Calculated properties

We ran DD-r2SCANH on LiO2Cl (Cmcm) and found that its theoretical direct band gap is 7.641 eV.
When Zn3CdBi2P2N8 (P1) is calculated with hybrid DFT (HSE06), the theoretical direct band gap is 2.567 eV.